| compound | symmetry | case | lab value | theory | remark | enthalpy of formation [eV/atom] |
|---|---|---|---|---|---|---|
| rhombohedral Pt2NiSi3 | R3m, #160 | - | - | GGA-PBEsol | - | -0.49 |
| trigonal rubidium indium molybdate (RbInMo2O8) | P-3m1, #164 | - | - | HSE | - | -2.02 |
| trigonal Nb4Al2BC | P312, #149 | - | - | r²SCAN | - | -0.58 |
| rhombohedral Pb3ZnSe2Te2 | R-3m, #166 | - | - | SevenNet-0 (machine-learned potential) | - | -0.41 |
| MnAl6Sn2 | P-62m | - | - | r²SCAN | - | 0.07 |
| tetragonal Ba2Ca2PBiS | I4mm, #107 | - | - | SOGGA | - | -1.24 |
| triclinic ordered GaTeCl0.5Br0.5 | P-1, #2 | P-1 order with 50% unlike pairs | - | PET-OMat-S (machine-learned potential) | doubtful: it includes the strain energy of another functional's geometry | -0.70 |
| trigonal CaW2O6 | P-31m, #162 | - | - | MS2 | doubtful: it includes the strain energy of another functional's geometry | -2.28 |
| tetragonal TaCo3Al2 | P4/mmm, #123 | - | - | r²SCAN | - | -0.40 |
| orthorhombic Ta2RuPt | Cmmm, #65 | - | - | SevenNet-0 (machine-learned potential) | - | -0.47 |
| tetragonal Zr4CuIn3 | P4/mmm, #123 | - | - | SevenNet-0 (machine-learned potential) | - | -0.27 |
| orthorhombic lithium uranate (Li2UO4) | Cmmm, #65 | - | Li2UO4 (α, Pnma): formation enthalpy -463.31 kcal/mol (298 K, solution-reaction calorimetry) | MS-PBEl | - | -2.58 |
| MgTi3Ru4 | R-3m | - | - | rMS-RPBEl | doubtful: it includes the strain energy of another functional's geometry | -0.58 |
| Ti2CoNiSi4 | Pm | - | - | SevenNet-l3i5 (machine-learned potential) | doubtful: it relaxed to a cell whose proportions differ from the given one's by over 8% | -0.55 |
| SnSSe | Pbcm | - | - | r2SCAN+D3(BJ) | - | -0.39 |
| cubic UPd4Al | F-43m, #216 | - | - | MACE-MPA-0 (machine-learned potential) | - | -0.38 |
| orthorhombic Nb3HfO8 | Pmmm, #47 | - | - | rSCAN | doubtful: it includes the strain energy of another functional's geometry | -3.05 |
| TaNbNiAl | F-43m | - | - | RPA@r2SCAN | - | 0.05 |
| monoclinic Co2Cu5Ni5 | C2/m, #12 | - | - | r²SCAN | - | 0.08 |
| monoclinic BaSrCuAsO | Cm, #8 | - | - | HSE | - | -1.51 |
| tetragonal Fe5Ga2Si | I4/mmm, #139 | - | - | GGA-PBEsol | - | -0.28 |
| monoclinic ordered Sr0.5Ba0.5O2 | C2/m, #12 | - | - | LDA | doubtful: it includes the strain energy of another functional's geometry | -2.21 |
| YHI2 | P63/mmc | - | - | rev-vdW-DF2 | - | -1.48 |
| tetragonal Mn4Co3Pd | P4/mmm, #123 | - | - | PET-OMat-S (machine-learned potential) | - | -0.07 |
| tetragonal Zr8NiPdGa2 | P422, #89 | - | - | AM05 | doubtful: it includes the strain energy of another functional's geometry | -0.43 |
| orthorhombic BaSrAg2BiSb | Imm2, #44 | - | - | optPBE-vdW | doubtful: it includes the strain energy of another functional's geometry | -0.73 |
| HfPdCdAl | F-43m | - | - | HSE | - | -0.42 |
| tetragonal CsMg2Cd2As3 | P4mm, #99 | - | - | WC | - | -0.45 |
| monoclinic LiC2S2 | C2/m, #12 | - | - | BLYP+D3 | - | -0.32 |
| orthorhombic In2GeS | Pmn2_1, #31 | - | - | PET-OMat-S+D3(BJ) (machine-learned potential) | - | -0.20 |
| NbVBr6 | P-31m | - | - | rev-vdW-DF2 | - | -1.15 |
| Sn3Se2Te | P2/m | - | - | PET-OMAD-S (machine-learned potential) | - | -0.38 |